DFT results

formula  space group  system  method  remark  result
HfZrO₄  Pc  La on the Hf site, polar orthorhombic phase, Hf and Zr in alternate (001) planes, charge 0, spin 1/2, about C1 symmetry, nucleus: Zr with 7 O at 2.03 to 2.27 Å, 2.27 Å from the atom with the most spin  DD-PBE0 on HSE06 geometries  a lower, rearranged state exists; the defect's images may have set the spin's place  quadrupolar coupling constant of ⁹¹Zr -33.3 MHz; integrated spin magnetization in the atom's Voronoi volume -0.004 electrons
monoclinic ZrO₂  -  C interstitial, charge -1, spin 1/2, about C1 symmetry, nucleus: Zr with 7 O at 2.05 to 2.34 Å and 1 C at 2.47 Å, 2.47 Å from the atom with the most spin  HSE  this charge is never the stable one  quadrupolar coupling constant of ⁹¹Zr -27.5 MHz; nuclear quadrupole coupling asymmetry η 0.79; integrated spin magnetization in the atom's Voronoi volume 0.103 electrons; N_s↑ − N_s↓ in the atom's PAW sphere 0.008 electrons; integrated p spin density inside the atomic PAW sphere 0.001 electrons; d-orbital spin population in the atom's PAW sphere 0.071 electrons